1. I-42d MgGeAs2(110) on P-4m2 AlInP2(112) [zincblende (110)], fit 2: HSE06 (remark: not checked against measurements) hole barrier from MgGeAs2 into AlInP2 0.32 eV, electron barrier from AlInP2 into MgGeAs2 -0.33 eV
2. hexagonal NbSe2 (0001) on top of cubic InP (110): r2SCAN+rVV10 with HSE06 band edges (remark: this method failed a lab check: a barrier's change between two metals on one substrate) electron injection barrier 0.74 eV, hole injection barrier 0.64 eV
3. cubic BaSnO3 (100) on cubic ScPtSb (100): r2SCAN+rVV10 with HSE06 band edges hole barrier from BaSnO3 into ScPtSb -3.06 eV, electron barrier from ScPtSb into BaSnO3 -1.25 eV
4. CoNi on amorphous HfO2: r2SCAN with HSE06 band edges (remark: a learned potential made the glass; doubtful) hole injection barrier 3.533 eV
5. Si0.5Ge0.5/Si0.625Ge0.375 on Si0.5Ge0.5(001): HSE06 with spin–orbit coupling electron barrier from Si0.5Ge0.5 into Si0.625Ge0.375 -0.126 eV, hole barrier from Si0.5Ge0.5 into Si0.625Ge0.375 0.078 eV, calculated band gap Eg of Si0.5Ge0.5 0.968 eV, calculated band gap Eg of Si0.625Ge0.375 0.920 eV
6. YScO3/CaZrO3 interface, pseudomorphic on SrTiO3(001): a dielectric-dependent hybrid with spin–orbit coupling (remark: this method failed a lab check: barrier for electrons) electron barrier from YScO3 into CaZrO3 -1.153 eV
7. P-4m2 AlGaAs2(112) [zincblende (110)] on P-4m2 Ga2AsP(112) [zincblende (110)], fit 3: r2SCAN+rVV10 with dielectric-dependent hybrid r2SCAN band edges (remark: not checked against measurements) hole barrier from AlGaAs2 into Ga2AsP -0.08 eV, electron barrier from Ga2AsP into AlGaAs2 -0.07 eV
8. Fm-3m CaF2(111) on R3m InSe(0001): r2SCAN+rVV10 with HSE06 band edges hole barrier from CaF2 into InSe -3.58 eV, electron barrier from InSe into CaF2 4.79 eV
9. P-4m2 AlInP2(100) [zincblende (110)] on Pnma TaVO5(100): r2SCAN+rVV10 with HSE06 band edges hole barrier from AlInP2 into TaVO5 3.01 eV, electron barrier from TaVO5 into AlInP2 1.70 eV
10. amorphous Ge0.8Ba0.2O1.8/GaN gate stack: r2SCAN with hybrid band edges (remark: a learned potential made the glass; this method failed a lab check: barrier for electrons) conduction band offset (barrier for electrons) 1.199 eV
11. monolayer GaSe on Y(0001): r2SCAN+rVV10 (remark: the sheet didn't stay whole) unrelaxed separation energy per unit area 4.580 J/m^2, interlayer spacing at the contact 1.876 angstrom, work function Φ of the contact 3.238 eV, vacuum level (VL) shift due to the added sheet 2.279 eV
12. tetragonal Ba2ZrO4 (001) on orthorhombic LaYO3 (100): r2SCAN+rVV10 with HSE06 band edges hole barrier from Ba2ZrO4 into LaYO3 0.37 eV, electron barrier from LaYO3 into Ba2ZrO4 -1.37 eV
13. orthorhombic Ni2Si (001) grown on rhombohedral BaSnF6 (01-12): r2SCAN+rVV10 (remark: this method failed a lab check: work of separation) work of interfacial separation 0.59 J/m^2
14. hexagonal Ca5P3O12F (11-20) grown on tetragonal Ca3BN3 (100): r2SCAN+rVV10 work of interfacial separation 1.49 J/m^2, closest atomic contact across the interface 2.28 angstrom, interface dipole 0.40 eV
15. I41/amd Sn(101) on Pm-3m HoTl(110): r2SCAN+rVV10 work of interfacial separation 1.64 J/m^2, closest atomic contact across the interface 2.92 angstrom, contact potential difference Φ(Sn) − Φ(HoTl) 0.34 eV
16. cubic Mg2Ge (111) grown on orthorhombic Sb2S3 (100): r2SCAN+rVV10 work of interfacial separation 0.50 J/m^2, closest atomic contact across the interface 2.47 angstrom, interface dipole -0.91 eV